Relaxed structures from a DFT study of interstitial As in MgZn3Se4 (P-43m)

They can include metastable forms and reference structures, such as a clean host or a free molecule. Learned potentials proposed many of the starting structures, and made any amorphous part.

A periodic cell (AsMg6Se24Zn18, charge +1), relaxed in DD-RSH-CAM:
49
Lattice="-5.7376 -5.7376 5.7376 -5.7376 5.7376 5.7376 -5.7376 0 -11.4751" pbc="T T T"
Se -7.166 1.43 -7.316
Zn -8.58 -2.585 -5.88
Zn -8.685 2.7 -5.895
Mg -5.704 0.113 -5.757
Mg -11.395 -5.65 -5.66
Se -10.079 -3.826 -4.304
Se -7.187 -1.303 -4.287
Se -10.06 1.455 -4.282
Se -12.873 4.301 -4.294
Zn -5.587 -2.566 -2.889
Zn -11.628 2.726 -2.885
Zn -8.64 0.056 -2.837
Zn -2.688 0.064 -2.829
Zn -5.594 2.686 -2.803
Zn -8.655 4.551 -2.818
Zn -11.599 -2.599 -2.722
Se -7.167 -3.818 -1.397
Se -15.775 -1.421 -1.424
Se -4.165 -1.279 -1.411
Se -13.115 1.455 -1.445
Se -7.207 1.461 -1.41
Se -10.139 -1.218 -1.347
Se -10.243 3.953 -1.229
Mg -5.73 0.046 0.05
Zn -8.776 -2.614 0.109
Mg -11.691 0.153 0.196
Zn -8.584 2.746 0.169
Se -12.761 -1.927 1.277
Se -4.283 1.55 1.445
Se -7.165 4.321 1.417
Se -9.874 -4.324 1.454
Se -7.213 -1.373 1.508
Se -10.061 1.47 1.616
As -13.744 1.003 2.276
Zn -2.855 0.047 2.729
Zn -5.735 -2.805 2.856
Zn -5.738 2.928 2.869
Zn -8.607 0.031 2.96
Se -4.307 -1.296 4.166
Se -10.067 -1.434 4.281
Se -7.201 1.536 4.277
Se -7.109 -4.185 4.351
Zn -8.622 -2.804 5.737
Mg -5.778 0.043 5.71
Mg -11.542 0.09 5.652
Zn -8.586 2.931 5.73
Se -10.082 1.537 7.124
Se -7.263 -1.354 7.187
Zn -8.746 0.045 8.558

A periodic cell (AsMg6Se24Zn18, net moment 1 μB), relaxed in DD-RSH-CAM:
49
Lattice="-5.7376 -5.7376 5.7376 -5.7376 5.7376 5.7376 -5.7376 0 -11.4751" pbc="T T T"
Se -7.236 1.447 -7.128
Zn -8.618 -2.489 -5.996
Zn -8.629 2.874 -5.67
Mg -5.762 0.034 -5.635
As -10.463 -3.33 -4.59
Se -7.262 -1.403 -4.216
Se -4.223 1.407 -4.207
Se -10.049 1.478 -4.239
Zn -11.493 2.906 -2.876
Zn -5.816 -2.858 -2.826
Zn -8.683 0.027 -2.79
Zn -2.821 -0.019 -2.797
Zn -5.639 2.715 -2.716
Zn -11.696 -2.652 -2.619
Se -12.999 1.587 -1.468
Se -7.251 -4.251 -1.362
Se -4.32 -1.444 -1.445
Se -7.244 1.432 -1.361
Se -10.123 -1.318 -1.296
Se -10.105 4.168 -1.258
Mg -5.761 -0.024 0.042
Zn -8.704 -2.82 0.053
Mg -11.715 0.083 0.138
Zn -8.652 2.784 0.149
Se -14.99 0.45 1.166
Se -4.288 1.54 1.344
Se -1.459 -1.415 1.443
Se -7.283 -1.415 1.483
Se -7.208 4.266 1.487
Se -12.805 -1.68 1.59
Se -10.126 1.437 1.554
Zn -2.833 0.168 2.718
Zn -5.744 2.828 2.837
Zn -5.79 -2.779 2.871
Zn -8.673 0.017 2.922
Zn -14.163 -0.358 3.267
Se -4.353 -1.168 4.055
Se -4.271 4.204 4.21
Se -7.165 -4.231 4.324
Se -10.051 -1.43 4.343
Se -7.247 1.499 4.276
Mg -5.772 0.079 5.739
Zn -8.63 2.911 5.743
Mg -5.712 5.665 5.676
Zn -8.561 -2.759 5.757
Mg -11.498 0.035 5.809
Se -7.29 -1.269 7.243
Se -10.079 1.562 7.213
Zn -8.718 0.13 8.653

A periodic cell (AsMg6Se24Zn18, charge -1), relaxed in DD-RSH-CAM with forces of up to 0.12 eV/Å left:
49
Lattice="-5.7376 -5.7376 5.7376 -5.7376 5.7376 5.7376 -5.7376 0 -11.4751" pbc="T T T"
Se -7.217 1.504 -7.157
Zn -8.72 -2.52 -5.872
Mg -11.383 -5.641 -5.775
Mg -5.821 0.022 -5.673
Zn -8.632 2.889 -5.67
As -10.61 -3.467 -4.698
Se -4.25 1.378 -4.264
Se -10.053 1.462 -4.253
Se -7.269 -1.393 -4.188
Zn -2.86 -0.053 -2.869
Zn -11.492 2.927 -2.918
Zn -5.844 -2.858 -2.797
Zn -8.722 0.007 -2.76
Zn -5.6 2.655 -2.689
Zn -11.489 -2.672 -2.637
Se -13.028 1.664 -1.513
Se -4.319 -1.451 -1.441
Se -7.249 -4.235 -1.295
Se -7.25 1.406 -1.34
Se -10.106 4.181 -1.279
Se -10.184 -1.219 -1.188
Zn -8.74 -2.774 0.065
Mg -5.75 -0.03 0.063
Zn -8.694 2.763 0.133
Mg -11.941 0.156 0.221
Se -14.779 0.483 1.181
Se -4.27 1.546 1.345
Se -1.409 -1.365 1.388
Se -7.282 -1.409 1.5
Se -7.213 4.226 1.461
Se -12.778 -1.774 1.637
Se -10.178 1.431 1.56
Zn -2.791 0.175 2.714
Zn -5.788 -2.8 2.886
Zn -8.69 0.029 2.92
Zn -5.717 2.845 2.851
Zn -14.123 -0.349 3.275
Se -4.327 -1.171 4.034
Se -7.242 -4.28 4.209
Se -4.284 4.251 4.232
Se -10.039 -1.445 4.347
Se -7.231 1.496 4.271
Zn -8.508 -2.793 5.732
Mg -5.764 0.027 5.732
Zn -8.594 2.927 5.743
Mg -11.482 0.025 5.823
Se -7.264 -1.31 7.247
Se -10.056 1.565 7.205
Zn -8.681 0.118 8.639

A periodic cell (AsMg6Se24Zn18, charge -3), relaxed in DD-RSH-CAM with forces of up to 0.14 eV/Å left:
49
Lattice="-5.7376 -5.7376 5.7376 -5.7376 5.7376 5.7376 -5.7376 0 -11.4751" pbc="T T T"
Zn -8.559 -0.02 -8.568
Se -9.996 -1.47 -7.159
Se -7.296 1.523 -7.103
Mg -5.751 0.003 -5.794
Zn -8.601 -3.13 -5.745
Mg -11.463 0.005 -5.686
Zn -8.609 3.185 -5.734
Se -9.916 1.519 -4.372
Se -7.214 -1.471 -4.321
Se -4.157 1.294 -4.263
Se -13.06 -1.242 -4.14
Se -10.321 -3.896 -4.036
Zn -11.258 3.166 -3.114
Zn -5.736 -2.839 -2.91
Zn -8.651 -0.023 -2.909
Zn -2.697 -0.084 -2.846
Zn -11.681 -2.588 -2.631
Zn -5.498 2.566 -2.613
Zn -14.474 0.088 -2.514
Se -12.62 1.855 -1.712
Se -9.88 4.506 -1.6
Se -7.179 -4.257 -1.506
Se -4.203 -1.518 -1.489
Se -7.212 1.294 -1.367
Se -10.055 -1.295 -1.301
Zn -8.744 2.862 -0.179
Mg -16.907 0.06 -0.051
Zn -8.667 -2.902 -0.048
Mg -5.733 -0.186 0
As -14.338 -0.098 -0.015
Mg -11.776 0.066 0.04
Se -1.418 -1.291 1.296
Se -7.283 4.186 1.279
Se -4.26 1.299 1.367
Se -10.081 1.462 1.402
Se -7.268 -1.519 1.483
Se -12.493 -1.733 1.802
Zn -14.213 0.094 2.503
Zn -5.984 2.564 2.608
Zn -8.78 -0.089 2.836
Zn -5.734 -2.84 2.903
Se -4.73 3.994 3.938
Se -7.129 -4.275 4.327
Se -7.323 1.287 4.256
Se -9.932 -1.553 4.45
Mg -11.474 0 5.735
Zn -8.54 2.836 5.778
Zn -8.465 -2.875 5.906
Se -10.027 1.48 7.237

A periodic cell (AsMg6Se24Zn18, charge -2, net moment 1 μB), relaxed in DD-RSH-CAM with forces of up to 0.11 eV/Å left:
49
Lattice="-5.7376 -5.7376 5.7376 -5.7376 5.7376 5.7376 -5.7376 0 -11.4751" pbc="T T T"
Se -7.212 1.496 -7.175
Zn -8.683 -2.632 -5.77
Mg -11.269 -5.452 -5.66
Mg -5.819 -0.007 -5.707
Zn -8.64 2.843 -5.667
Mg -11.436 -0.345 -5.648
As -10.929 -3.027 -4.89
Se -4.231 1.32 -4.275
Se -10.073 1.375 -4.298
Se -7.244 -1.382 -4.153
Zn -11.461 2.918 -3.006
Zn -2.823 -0.085 -2.87
Zn -5.833 -2.868 -2.778
Zn -11.591 -2.588 -2.67
Zn -8.749 -0.008 -2.741
Zn -5.587 2.598 -2.694
Se -12.966 1.704 -1.564
Se -4.278 -1.482 -1.426
Se -7.234 -4.268 -1.282
Se -7.235 1.363 -1.321
Se -10.074 4.195 -1.348
Se -10.209 -1.234 -1.165
Zn -8.746 -2.802 0.054
Mg -5.712 -0.054 0.086
Zn -8.694 2.763 0.104
Mg -12.036 0.137 0.233
Se -14.617 0.691 1.084
Se -1.337 -1.33 1.316
Se -4.265 1.569 1.344
Se -7.312 -1.397 1.483
Se -10.195 1.428 1.534
Se -7.187 4.166 1.475
Se -12.782 -1.847 1.659
Zn -2.75 0.17 2.651
Zn -5.803 -2.743 2.894
Zn -8.693 0.056 2.925
Zn -5.708 2.794 2.934
Zn -14.129 -0.306 3.155
Se -4.205 -1.211 3.958
Se -7.233 -4.289 4.191
Se -10.031 -1.472 4.325
Se -7.15 1.356 4.349
Se -4.359 4.26 4.349
Zn -8.513 2.876 5.735
Zn -8.455 -2.77 5.755
Mg -11.461 -0.021 5.835
Se -10.112 1.621 7.183
Se -7.531 -1.178 7.377
Zn -8.855 0.243 8.781

A periodic cell (AsMg6Se24Zn18, charge +2, atomic moments summing to 0.6 μB), relaxed in r2SCAN:
49
Lattice="-5.7376 -5.7376 5.7376 -5.7376 5.7376 5.7376 -5.7376 0 -11.4751" pbc="T T T"
Se -10.126 -1.549 -7.085
Se -7.519 1.448 -7.121
Zn -8.441 -2.782 -5.833
Mg -5.713 0.045 -5.774
Zn -8.823 3.013 -5.629
Se -9.632 -4.492 -4.451
Se -7.188 -1.393 -4.284
Se -10.06 1.454 -4.241
As -12.583 -3.557 -3.579
Zn -10.273 -2.886 -2.887
Zn -5.725 -2.854 -2.886
Zn -2.92 -0.035 -2.862
Zn -8.499 0.144 -2.886
Zn -5.717 2.832 -2.893
Zn -11.489 2.895 -2.887
Se -7.209 -4.232 -1.466
Se -4.314 -1.464 -1.454
Se -12.921 1.467 -1.522
Se -10.033 4.278 -1.48
Se -7.19 1.549 -1.444
Se -9.795 -1.298 -1.323
Mg -11.548 0.024 0.02
Mg -5.798 -0.011 -0.008
Zn -8.647 2.89 0.017
Zn -8.51 -2.879 0.121
Mg -0.155 0.053 0.061
Se -10.001 -4.268 1.448
Se -12.919 -1.546 1.439
Se -10.042 1.476 1.446
Se -1.552 -1.458 1.542
Se -7.211 -1.423 1.543
Se -4.38 1.469 1.504
Se -7.253 4.276 1.477
Zn -5.83 -2.879 2.907
Zn -3.132 -0.157 2.87
Zn -8.653 0.04 2.872
Zn -5.856 2.857 2.894
Zn -14.173 -0.158 2.982
Se -10.127 -1.387 4.21
Se -7.316 -4.244 4.29
Se -7.273 1.457 4.334
Se -4.442 4.307 4.325
Zn -8.885 -2.903 5.588
Mg -11.531 0.026 5.778
Mg -5.806 -0.004 5.785
Zn -8.658 2.892 5.756
Se -7.573 -1.372 7.21
Se -10.087 1.522 7.234
Zn -8.849 0.139 8.781

A periodic cell (AsMg6Se24Zn18, atomic moments summing to 0.5 μB), relaxed in r2SCAN:
49
Lattice="-5.7376 -5.7376 5.7376 -5.7376 5.7376 5.7376 -5.7376 0 -11.4751" pbc="T T T"
Se -7.257 1.401 -7.291
Zn -8.633 -2.895 -5.769
Mg -5.792 -0.017 -5.807
Zn -8.687 2.742 -5.84
Se -10.103 -4.292 -4.372
Se -7.232 -1.484 -4.325
Se -10.044 1.408 -4.281
Se -4.411 1.404 -4.22
Zn -11.535 -2.923 -2.912
Zn -8.627 -0.047 -2.879
Zn -2.863 -0.014 -2.917
Zn -11.527 2.808 -2.904
Zn -5.816 2.883 -2.889
Zn -14.314 -0.048 -2.832
Se -4.241 -1.499 -1.563
Se -10.071 -1.511 -1.502
Se -12.948 1.438 -1.453
Se -7.172 1.4 -1.533
Se -10.067 4.201 -1.504
Se -6.875 -3.515 -0.455
Zn -8.487 2.884 -0.148
Mg -5.804 -0.157 -0.045
Mg -11.488 -0.031 -0.006
Zn -8.941 -2.66 0.326
Se -9.807 1.431 1.244
Se -13.006 -1.617 1.3
Se -4.335 1.393 1.375
Se -7.205 4.259 1.418
Se -7.27 -1.322 1.683
Zn -11.25 2.884 2.529
Zn -14.573 -0.201 2.664
Zn -2.938 -0.041 2.8
Zn -5.752 2.822 2.792
Zn -5.745 -2.869 2.871
Zn -8.666 0.135 2.98
As -12.627 0.999 3.315
Se -7.237 -4.276 4.215
Se -4.309 4.218 4.222
Se -10.062 -1.454 4.255
Se -4.287 -1.477 4.266
Se -7.198 1.516 4.31
Zn -8.663 -2.909 5.696
Mg -5.781 -0.043 5.73
Zn -8.635 2.876 5.737
Mg -5.81 5.684 5.651
Mg -11.421 0.021 5.834
Se -7.254 -1.513 7.173
Se -7.224 4.253 7.188
Se -9.921 1.462 7.297
